Calculated properties

At the Eliashberg theory (on r2SCAN's linear response, with PBEsol's spin-orbit correction) level, LuHfN2 (space group R-3m) shows a Sommerfeld constant from r2SCAN with any spin-orbit coupling correction included of 2.84 mJ/(mol K²), a superconducting transition temperature from anisotropic Eliashberg theory in r2SCAN, including any correction for spin-orbit coupling of 1.4 K, a dimensionless e-ph coupling constant of 0.457, a Tc (iso. Eliashberg, r2SCAN, incl. any SOC correction) of 1.4 K, a clean-limit London penetration depth (r2SCAN, with any spin-orbit correction) of 36 nm and a coherence length ξ of the defect-free superconductor from r2SCAN, with any correction for spin-orbit interaction of 704 nm.
At the r2SCAN with the coupling to phonons level, tetragonal CaRuSi (space group P4/nmm, #129) shows a Sommerfeld constant from r2SCAN with any spin-orbit coupling correction included of 2.88 mJ/(mol K²).
According to Eliashberg theory (on r2SCAN's linear response, with PBEsol's spin-orbit correction), tetragonal GaPaRu₂ (space group P4/mmm, #123) has a Sommerfeld constant from r2SCAN with any spin-orbit coupling correction included of 2.51 mJ/(mol K²), a superconducting transition temperature from anisotropic Eliashberg theory in r2SCAN, including any correction for spin-orbit coupling of 0.0 K, a dimensionless e-ph coupling constant of 0.20, a Tc (iso. Eliashberg, r2SCAN, incl. any SOC correction) of 0.0 K, a product λ⟨ω²⟩ of EPC constant and mean square phonon frequency in r2SCAN, with any SOC correction of 50 meV² and an ωln of 12.5 meV.
At the Eliashberg theory (on r2SCAN's linear response, with PBEsol's spin-orbit correction) level, Sr2Au2Sn (space group Immm) shows a Sommerfeld constant from r2SCAN with any spin-orbit coupling correction included of 3.98 mJ/(mol K²), a superconducting transition temperature from anisotropic Eliashberg theory in r2SCAN, including any correction for spin-orbit coupling of 0.0 K, a dimensionless e-ph coupling constant of 0.34, a Tc (isotropic Migdal–Eliashberg) of 0.0 K, a product λ⟨ω²⟩ of EPC constant and mean square phonon frequency in r2SCAN, with any SOC correction of 31 meV² and an ω_log (r2SCAN, with any SOC correction) of 8.0 meV.
At the Eliashberg theory (on r2SCAN's linear response, with PBEsol's spin-orbit correction) level, orthorhombic BiCsHg₃ (space group Cmcm, #63) shows a Sommerfeld constant from r2SCAN with any spin-orbit coupling correction included of 5.53 mJ/(mol K²), a superconducting transition temperature from anisotropic Eliashberg theory in r2SCAN, including any correction for spin-orbit coupling of 1.6 K, a dimensionless e-ph coupling constant of 0.79, a Tc (isotropic Migdal–Eliashberg) of 1.6 K, a clean-limit London penetration depth (r2SCAN, with any spin-orbit correction) of 162 nm and a coherence length ξ of the defect-free superconductor from r2SCAN, with any correction for spin-orbit interaction of 173 nm.
At the Eliashberg theory (on r2SCAN's linear response, with PBEsol's spin-orbit correction) level, NaCl-type scandium monobismuthide shows a Sommerfeld constant from r2SCAN with any spin-orbit coupling correction included of 0.92 mJ/(mol K²), a superconducting transition temperature from anisotropic Eliashberg theory in r2SCAN, including any correction for spin-orbit coupling of 0.0 K, a dimensionless e-ph coupling constant of 0.11, a Tc (isotropic Migdal–Eliashberg) of 0.0 K, a product λ⟨ω²⟩ of EPC constant and mean square phonon frequency in r2SCAN, with any SOC correction of 38 meV² and an ω_log (r2SCAN, with any SOC correction) of 14.6 meV.
According to r2SCAN with the coupling to phonons, trigonal CuRh₂ (space group P-3m1, #164) has a Sommerfeld constant from r2SCAN with any spin-orbit coupling correction included of 8.07 mJ/(mol K²).
At the r2SCAN with the coupling to phonons level, orthorhombic MgN₅Ti₄ (space group Immm, #71) shows a Sommerfeld constant from r2SCAN with any spin-orbit coupling correction included of 11.91 mJ/(mol K²).